Simulation summary

r²SCAN+rVV10 run on Cl-terminated α-cristobalite SiO₂(101) (4.9 Cl/nm²), reaction Mo(CO)6 → Mo(CO)5* + CO, 1.63 nm² cell finished: length of the new Mo-Cl bond in the product = 2.69 Å
r²SCAN+rVV10 run on Cl/Si(100)-(2×1) at one Cl per dimer atom, reaction Mo(CO)6 → Mo(CO)5* + CO, 1.18 nm² cell finished: length of the new Mo-Cl bond in the product = 2.67 Å